First-principles data

formula & case & method & remark & result \\
\hline
bare a-InGaZnO$_{4}$ surface & surface Zn atom (bonded to 3 O, and to Cl of the adsorbate; 1.7 Å below the adsorbate-free surface's top heavy atom) beside reacted SiHCl3 (split into Cl2HSi (on O and Zn) and Cl (on Ga)), θ = 0.86 nm⁻² & HSE06 ΔSCF on r2SCAN+rVV10 geometries & its lab check passed, but had no case like this; one small patch, and a learned potential made the glass; other products may be lower & core-level Zn 2p3/2 binding-energy shift (relative to the substrate's own line) 0.48 eV \\
SiO$_{2}$(101) (α-cristobalite, single SiOH: 4.9 nm⁻²) & N atom (in C9H16HfN2; bonded to 2 C and Hf) of the adsorbed product of the step O-Hf(C5H5)(NMe2)2* + H → O-Hf(C5H5)(NMe2)(NMeCH2)* + H2 (earlier: HfCp(NMe2)3 binds at O-H and loses NMe2 as HNMe2), θ = 0.61 nm⁻² & PBEsol ΔSCF on r2SCAN+rVV10 geometries & its lab check passed, but had no case like this; the product may have lower forms & core-level N 1s binding energy (from the vacuum level of the adsorbate-free surface, calibrated to one measured line) 404.24 eV \\